Computed values

1. Mg3Ga2S6 (R3, #146), hole transport: r2SCAN + spin-orbit coupling Seebeck coefficient at 300 K (doping 1e+18 per cm³) 665 μV/K, Seebeck coefficient at 300 K (doping 1e+19 per cm³) 466 μV/K, Seebeck coefficient at 300 K (doping 1e+20 per cm³) 269 μV/K, Seebeck coefficient at 300 K (doping 1e+21 per cm³) 85 μV/K
2. ordered CaSe0.2S0.8 (C2/m, #12), hole transport: HSE06 + spin-orbit coupling Seebeck coefficient at 300 K (doping 1e+18 per cm³) 464 μV/K, Seebeck coefficient at 300 K (doping 1e+19 per cm³) 274 μV/K, Seebeck coefficient at 300 K (doping 1e+20 per cm³) 127 μV/K, Seebeck coefficient at 300 K (doping 1e+21 per cm³) 48 μV/K
3. Ba3Bi2O8 (R-3m, #166), hole transport: r2SCAN + spin-orbit coupling Seebeck coefficient at 300 K (doping 1e+18 per cm³) 582 μV/K, Seebeck coefficient at 300 K (doping 1e+19 per cm³) 386 μV/K, Seebeck coefficient at 300 K (doping 1e+20 per cm³) 202 μV/K, Seebeck coefficient at 300 K (doping 1e+21 per cm³) 96 μV/K
4. Bi4Ti3O12 (Aea2), electrons: r2SCAN + spin-orbit coupling Seebeck coefficient at 300 K (doping 1e+18 per cm³) -512 μV/K, Seebeck coefficient at 300 K (doping 1e+19 per cm³) -315 μV/K, Seebeck coefficient at 300 K (doping 1e+20 per cm³) -133 μV/K, Seebeck coefficient at 300 K (doping 1e+21 per cm³) -49 μV/K
5. Pb2ZrTiO6 (lead zirconate titanate 50/50) (R3m, #160), conduction-band electrons: r2SCAN + spin-orbit coupling Seebeck coefficient at 300 K (doping 1e+18 per cm³) -668 μV/K, Seebeck coefficient at 300 K (doping 1e+19 per cm³) -470 μV/K, Seebeck coefficient at 300 K (doping 1e+20 per cm³) -277 μV/K, Seebeck coefficient at 300 K (doping 1e+21 per cm³) -114 μV/K
6. RbIn3Cr2O8(OH)6 (R-3m, #166), conduction-band electrons: r2SCAN + spin-orbit coupling (remark: The electrons are so heavy that they may hop rather than move in bands, which the calculation assumes) Seebeck coefficient at 300 K (doping 1e+18 per cm³) -773 μV/K, Seebeck coefficient at 300 K (doping 1e+19 per cm³) -575 μV/K, Seebeck coefficient at 300 K (doping 1e+20 per cm³) -376 μV/K, Seebeck coefficient at 300 K (doping 1e+21 per cm³) -177 μV/K
7. InGaN2 (I-42d), holes: HSE06 + spin-orbit coupling Seebeck coefficient at 300 K (doping 1e+18 per cm³) 598 μV/K, Seebeck coefficient at 300 K (doping 1e+19 per cm³) 402 μV/K, Seebeck coefficient at 300 K (doping 1e+20 per cm³) 220 μV/K, Seebeck coefficient at 300 K (doping 1e+21 per cm³) 80 μV/K
8. BiInO3 (bismuth indate) (Pcca, #54), hole transport: HSE06 + spin-orbit coupling Seebeck coefficient at 300 K (doping 1e+18 per cm³) 676 μV/K, Seebeck coefficient at 300 K (doping 1e+19 per cm³) 480 μV/K, Seebeck coefficient at 300 K (doping 1e+20 per cm³) 294 μV/K, Seebeck coefficient at 300 K (doping 1e+21 per cm³) 136 μV/K